{"formula": "NiPt₂Hf", "sg": "P4/mmm", "case": "Ta substituting for Hf, 1-in-8 replacement", "xc": "GGA-PBEsol", "substitution energy [eV]": 1.85}
{"formula": "CuO", "sg": "P4₂/mmc", "case": "As substituting for Cu, 1-in-16 replacement", "xc": "r²SCAN", "lattice constant a [Å]": 2.910, "lattice constant c [Å]": 5.141, "mean distance from the doped site to its 4 nearest neighbours [Å]": 1.938, "change in volume per atom [%]": 1.432}
{"formula": "Ba₂SbAs", "sg": "Cm", "xc": "vdW-DF-cx", "density of states within about 0.4 eV of the Fermi level [states/eV per atom]": 0.233}
{"formula": "V2GaC", "sg": "R-3m", "case": "(11-20) surface, 5.8 Å film", "xc": "GGA-PBEsol", "calculated band gap [eV]": 0.00}